Computed values

r2SCAN predicts that a (100)-oriented surface of rocksalt ScAs (outermost layer ScAs, subsurface ScAs) has a surface formation energy of 0.74 J/m².

r2SCAN predicts that a (001)-oriented surface of α-BaAlF5 (outermost layer 2 F, subsurface Ba) has a surface formation energy of 0.41 J/m².

r2SCAN+rVV10 predicts that a (110)-oriented surface of RbInS2 (C2/c, No. 15) (outermost layer In, subsurface 2 S and S) has a surface formation energy of 0.47 J/m².

r2SCAN+U gives a (112)-oriented surface of CoCrO4 (Cmcm, No. 63) (outermost layer O, subsurface O, O and CrO) a surface formation energy of 0.57 J/m².

r2SCAN gives the (112) surface of scheelite-type SrMoO4 (I41/a) (ending in O over O) a surface formation energy of 0.60 J/m².

r2SCAN predicts that a (201)-oriented surface of Er2Pd2In (P4/mbm, No. 127) (outermost layer Pd, subsurface Er) has a surface formation energy of 1.17 J/m².

r2SCAN gives a (011)-oriented surface of open-framework Si (Si24) (Cmcm, No. 63) (outermost layer Si, subsurface Si and Si) a surface formation energy of 1.41 J/m². When Si (Fd-3m) is measured, the surface energy is 1.23 J/m² ({111} implied).

r2SCAN predicts that a (100)-oriented surface of Ca2O(SO4) (C2/m, No. 12) (outermost layer O, subsurface 2 O, S, O, Ca and Ca) has a surface formation energy of 0.67 J/m².

r2SCAN gives the (100) surface of SrCu2(SeO3)2Cl2 (P21) (ending in O over SrSeCl) a surface formation energy of 0.45 J/m².

r2SCAN+U gives a (010)-oriented surface of Sr4CoHfO8 (Cmmm, No. 65) (outermost layer O, subsurface O and 2 Sr) a surface formation energy of 0.72 J/m².

r2SCAN+rVV10 predicts that the (100) surface of KNbPdTe3 (P21/m) (ending in K over Te) has a surface formation energy of 0.42 J/m².

r2SCAN+rVV10 gives a (100)-oriented surface of In2Se (Pnnm, No. 58) (outermost layer In, subsurface Se and In) a surface formation energy of 0.40 J/m².

r2SCAN gives a (201)-oriented surface of Sc3ZrN4 (Cmmm, No. 65) (outermost layer Sc3ZrN4, subsurface Sc3ZrN4) a surface formation energy of 1.44 J/m².

r2SCAN+rVV10 gives the (11-2) surface of La6Bi2Sb3Se (C2/m) (ending in La6Bi2Sb3Se over La6Bi2Sb3Se) a surface formation energy of 0.65 J/m².

r2SCAN predicts that a (010)-oriented surface of BaNi2Ge (Pmmn, No. 59) (outermost layer Ni, subsurface BaGe) has a surface formation energy of 1.18 J/m².

r2SCAN predicts that a (100)-oriented surface of Hf5N2 (C2/c, No. 15) (outermost layer a half layer of Hf, subsurface Hf and N) has a surface formation energy of 2.22 J/m².